First-principles data

r²SCAN+rVV10 predicts that V2BN (Cmcm) has a formation energy of -1.14 eV/atom.